When orthorhombic Cd$_{3}$STe$_{2}$ [Imm2, orthorhombic] (under biaxial strain of -3% in the (001) plane, other dimensions fixed) is calculated with r2SCAN+rVV10 (remark: doubtful), the harmonic mean of the directional hole effective masses is 0.234 mₑ.

We ran sX-LDA on orthorhombic ordered Sn$_{0.5}$Ge$_{0.5}$O$_{2}$ [Cmmm, orthorhombic] (under biaxial strain of +2.4% in the (100) plane, other dimensions fixed) and found that its calculated lowest direct bandgap is 2.243 eV.

We ran rVV10 on hexagonal MoTaS$_{4}$ [P-6m2, hexagonal] (uniaxial strain ε = -1.5% along [0001]) and found that its average DOS within approximately ±0.2 eV of the Fermi level is 0.411 states/eV per atom.

We ran GGA-PBEsol on rhombohedral NiPbH$_{6}$ [R-3m, rhombohedral] and found that its enthalpy of formation is 0.2 eV/atom.

We ran HSE12s on cubic K2 P1 Rb1 [Fm-3m, cubic] and found that its calculated band gap E$_{g}$ is 1.6 eV.

We ran MS2 on Sr2Sn [Pnma] and found that its electron effective mass m* is 0.21 mₑ.

We ran rev-vdW-DF2 on trigonal Mo$_{2}$VSe$_{4}$Te$_{2}$ [P3m1, trigonal] and found that its enthalpy of formation is -0.5 eV/atom.

When trigonal Fe$_{2}$O [P-3m1, trigonal] is calculated with LDA+U, the total magnetic moment per atom is 2.3 μ_B/atom.

When trigonal CrSeS [P3m1, trigonal] (using the VSeS cell parameters) is calculated with PBEsol+DMFT, the largest local d moment surviving at long times in the paramagnet is 2.338 Bohr magnetons and the maximum short-time (τ = 0) d-shell moment is 2.833 Bohr magnetons.

We ran B3PW91 on lapieite (CuNiSbS$_{3}$) and found that its calculated lowest direct bandgap is 1.752 eV.

When tetragonal Al$_{5}$PtCo$_{2}$ [I4/mmm, tetragonal] is calculated with optPBE-vdW, the elastic constant C$_{33}$ is 148.9 GPa, the elastic constant C$_{44}$ is 53.89 GPa, the isotropic Poisson ratio (VRH) is 0.343, the polycrystalline P-wave velocity is 5.501 km s⁻¹, the isotropic aggregate V$_{S}$ is 2.688 km s⁻¹ and the Debye temperature from elastic wave velocities is 377.1 K.

When rhombohedral CaGdPTe [R3m, rhombohedral] is calculated with GGA-PBEsol, the lowest zone-centre optic mode frequency (negative when imaginary) is 98.17 cm-1.

When orthorhombic copper zinc silicon sulfide (uniaxial strain ε = +1.5% along [010]) is calculated with GGA-PBEsol, the harmonic mean of the directional hole effective masses is 0.664 mₑ, the strain energy per atom is 1.147 meV atom⁻¹ and the tension-positive uniaxial stress is 1.459 GPa.

When monoclinic Sc$_{4}$GaSeS$_{2}$ [P2/m, monoclinic] is calculated with r2SCAN meta-GGA, the cell volume per atom is 19 Å³ per atom.

When orthorhombic Au$_{2}$Ag$_{6}$P [Immm, orthorhombic] is calculated with BEEF-vdW, the enthalpy of formation is 0.1 eV/atom.

When trigonal HgB$_{2}$C$_{8}$N$_{8}$ [P-3m1, trigonal] is calculated with r2SCAN+D3(BJ), the bulk modulus B is 17 GPa.